Calculated properties

## reaction Ir(acac)(CO)2* → Ir(CH3C(O)CC(CH3)O)(CO)2* + H* on Ir(211), acac: acetylacetonate
harmonic transition-state theory on rev-vdW-DF2 results
remark: this method missed its lab check on barriers
log10(kf/s⁻¹) at 200 °C: 4.2
log10(kf/s⁻¹) at 300 °C: 5.9
log10(kf/s⁻¹) at 400 °C: 7.1
log10 of the reverse rate constant in s⁻¹ at 300 °C, per site at unit coverages: 1.0
log10 of the fraction of gas-phase collisions with the surface that lead to reaction at 300 °C: 0.0

## surface reaction Ru(CH2CHCHCH2)(CO)3* + O* ⟶ Ru(CH2CHCHCH)(CO)3* + OH* on the Ru(0001) slab
harmonic transition-state theory on RPBE//rev-vdW-DF2 results
remark: a much lower path may exist
log10 of the forward reaction rate per site in s⁻¹ at unit coverages and 200 °C: -10.0
log10 of the forward reaction rate per site in s⁻¹ at unit coverages and 300 °C: -5.8
log10 of the forward reaction rate per site in s⁻¹ at unit coverages and 400 °C: -2.8
log10 of the reverse rate constant in s⁻¹ at 300 °C, per site at unit coverages: -3.1

## the reaction Mo(N(CH3)2)* + O* → Mo(CH3NCH2)* + OH* on Mo(110)
harmonic transition-state theory on RPBE//rev-vdW-DF2 results
log10 of the forward reaction rate per site in s⁻¹ at unit coverages and 200 °C: -4.2
log10 of the forward reaction rate per site in s⁻¹ at unit coverages and 300 °C: -1.3
log10 of the forward reaction rate per site in s⁻¹ at unit coverages and 400 °C: 0.7
log10 of the reverse rate constant in s⁻¹ at 300 °C, per site at unit coverages: 3.7

## NO* + * → N* + O* on Rh(111), with * a surface site
harmonic transition-state theory on RPBE//rev-vdW-DF2 results
log10(kf/s⁻¹) at 200 °C: -4.6
log10(kf/s⁻¹) at 300 °C: -1.5
log10(kf/s⁻¹) at 400 °C: 0.6
log10 of the reverse rate constant in s⁻¹ at 300 °C, per site at unit coverages: -7.4

## splitting of adsorbed CH3I into adsorbed CH3 and one iodine adatom on the silicon-terminated (10-11) plane of hexagonal MoSi2
harmonic transition-state theory on RPBE//rev-vdW-DF2 results
log10(kf/s⁻¹) at 200 °C: 3.5
log10(kf/s⁻¹) at 300 °C: 5.0
log10(kf/s⁻¹) at 400 °C: 6.0
log10 of the fraction of gas-phase collisions with the surface that lead to reaction at 300 °C: -11.0

## decomposition of surface-bound SiC to atomic C and Si on the aluminum-terminated (110) facet of Al3Ta
harmonic transition-state theory on r2SCAN+rVV10//rev-vdW-DF2 results
remark: the same calculation in rev-vdW-DF2 missed its lab check on barriers
log10(kf/s⁻¹) at 200 °C: -2.0
log10(kf/s⁻¹) at 300 °C: 0.6
log10(kf/s⁻¹) at 400 °C: 2.3
log10 of the reverse rate constant in s⁻¹ at 300 °C, per site at unit coverages: 11.7

## surface reaction CH3C(C)CH2(ads) → CH2C(C)CH2(ads) + H(ads) on the Mo/N-terminated (001) plane of β-Mo2N
harmonic transition-state theory on RPBE//rev-vdW-DF2 results
log10(kf/s⁻¹) at 200 °C: 8.9
log10(kf/s⁻¹) at 300 °C: 9.5
log10(kf/s⁻¹) at 400 °C: 10.0
log10 of the reverse rate constant in s⁻¹ at 300 °C, per site at unit coverages: 5.4

## Al(CH3)F* → AlF* + CH3* on Al/Co-terminated CoAl(110)
harmonic transition-state theory on RPBE//rev-vdW-DF2 results
log10(kf/s⁻¹) at 200 °C: 7.9
log10(kf/s⁻¹) at 300 °C: 8.5
log10(kf/s⁻¹) at 400 °C: 9.0
log10 of the reverse rate constant in s⁻¹ at 300 °C, per site at unit coverages: 8.3

## the reaction TiNCl2* + H* → TiNCl* + HCl* on N/Ti-terminated TiN(100)
harmonic transition-state theory on RPBE//rev-vdW-DF2 results
remark: freeing the products takes more than this barrier; only an estimate, as no saddle converged; a reactant or product has no intact minimum
log10 of the forward reaction rate per site in s⁻¹ at unit coverages and 200 °C: -10.9
log10 of the forward reaction rate per site in s⁻¹ at unit coverages and 300 °C: -6.5
log10 of the forward reaction rate per site in s⁻¹ at unit coverages and 400 °C: -3.3

## SiH3CH3* → CH3* + SiH3* step on ruthenium/silicon-terminated CsCl-type RuSi(110)
harmonic transition-state theory on RPBE//rev-vdW-DF2 results
remark: it probably has a faster way to split
log10(kf/s⁻¹) at 200 °C: -2.9
log10(kf/s⁻¹) at 300 °C: -0.2
log10(kf/s⁻¹) at 400 °C: 1.7
log10 of the reverse rate constant in s⁻¹ at 300 °C, per site at unit coverages: 6.1
log10 of the fraction of gas-phase collisions with the surface that lead to reaction at 300 °C: -9.1

## SiCl(CH3)2* → Si(CH3)2* + Cl* on Cu(111)
harmonic transition-state theory on RPBE//rev-vdW-DF2 results
log10(kf/s⁻¹) at 200 °C: 9.2
log10(kf/s⁻¹) at 300 °C: 10.0
log10(kf/s⁻¹) at 400 °C: 10.5
log10 of the reverse rate constant in s⁻¹ at 300 °C, per site at unit coverages: 11.3

## the reaction SiIN(C(CH3)(NCH(CH3)2))(CH(CH3)2)* → SiN(C(CH3)(NCH(CH3)2))(CH(CH3)2)* + I* on Si-terminated NiSi2(111)
harmonic transition-state theory on rev-vdW-DF2 results
remark: this method missed its lab check on barriers
log10(kf/s⁻¹) at 200 °C: 9.6
log10(kf/s⁻¹) at 300 °C: 10.1
log10(kf/s⁻¹) at 400 °C: 10.5
log10 of the reverse rate constant in s⁻¹ at 300 °C, per site at unit coverages: 8.0